DFT results

According to MACE-MPA-0 (machine-learned potential), Zr3Hf2NbN6 (P3m1) has a bulk elastic modulus of 267 GPa. At the PBEsol level, monoclinic ordered Mg0.4Zn0.4Cd0.2S0.4Te0.6 (No. 8) shows a bulk elastic modulus of 49 GPa.